Simulation summary

Calculations on an N vacancy near the interface of Si₃N₄ on the polar faces of GaN (6.0 Å deep in GaN from interface 2, the N-polar (0001̄) face of GaN in contact with Si₃N₄, 4-fold Ga coordinated) with HISS (remark: one site in one model; a metastable level in HSE06; the same calculation in HSE06 missed its lab check) yield a +3/+2 trap level above the GaN valence band edge of 0.73 eV and a +2/+1 trap level above the GaN valence band edge of 0.70 eV.

Calculations on a Ga vacancy near the interface of Al2O3 on GaN(0001) (1.6-Å depth in GaN relative to interface 2, (0001̄) (N-polar) GaN face adjoining Al₂O₃, bonded to 4 N atoms) with hybrid DFT (HSE06) (remark: one site in one model; this method missed its lab check) yield a -1/-2 trap level above the GaN valence band edge of 1.98 eV, an E_C − E_t (-1/-2, GaN) of 1.23 eV, a (-1/-2) charge transition level above the VBM of amorphous Al₂O₃ of 3.44 eV and a trap level (-1/-2) below E_C of a-Al₂O₃ of 2.00 eV.